DFT results

- monoclinic lanthanum copper oxide LaCuO3(100) slab (P2_1/c), 12.8 Å film: r²SCAN CBM depth below vacuum 3.11 eV
- rhombohedral lanthanum lead tin oxide La2PbSnO6 (R3), P dopant on an O site (3-fold site), 1 in 24: HSE06 (remark: doubtful: the cell isn't fully relaxed) energy of substitution 4.80 eV
- monoclinic ordered CdS0.4Se0.4Te0.2 (Cm): r²SCAN+SOC (remark: doubtful: it includes the strain energy of another functional's geometry) ΔEf -0.73 eV/atom
- Mg3RhAg2 (P4/mmm), Au substituting for Mg (13-fold site), 1 in 12: PBEsol energy of substitution 0.65 eV